| compound | symmetry | case | functional | result | observed |
|---|---|---|---|---|---|
| Na2SnO2 | C2/m, #12 | (001)-oriented surface | vdW-DF-cx | γ_surf 0.3 J/m^2 | - |
| HgIn | R-3m, #166 | (01-12)-oriented surface | GGA-PBE | γ_surf 0.2 J/m^2 | - |
| LiI·H2O | Amm2 | - | r²SCAN | volumetric mass density 2.69 g cm⁻³; cohesive energy E_c 3.23 eV/atom | LiI(H2O) (phase not stated): density 3.13 g/cm³ |
| SrZrTeO6 | P312, #149 | (0001)-oriented surface | r2SCAN+rVV10 | γ_surf 0.9 J/m^2 | - |
| beta-PbO | Pbcm | (100) surface | r2SCAN+rVV10 | γ_surf 0.2 J/m^2 | - |
| ScWO4F | C2/c, #15 | - | r²SCAN | formation enthalpy -3.1 eV/atom | - |
| Na2ZnCl4 | Fd-3m | - | HSE06 | calculated bandgap 5.7 eV | - |
| ZrTa4B10 | Cmmm | - | r²SCAN | volumetric mass density 10.97 g cm⁻³; decomposition energy (negative if stable) 49 meV per atom; cohesive energy E_c 7.39 eV/atom; D(E_F) 0.28 per eV per atom | - |
| Sn2SiO4 | C2/c, #15 | - | r2SCAN+rVV10 | formation enthalpy -2.1 eV/atom | - |
| SrRh2B2 | Fddd, #70 | - | r²SCAN | volumetric mass density 6.94 g cm⁻³; decomposition energy (negative if stable) -38 meV per atom; cohesive energy E_c 5.66 eV/atom; D(E_F) 0.18 per eV per atom | - |
| RhO2H | R-3m | - | r2SCAN+rVV10 | magnetic moment 0.0 μB per atom | - |
| Si: silicon with 1 F, 1 Sb and 1 Si added, structure 95624b | - | - | r²SCAN | energy relative to the starting structure -1.70 eV | - |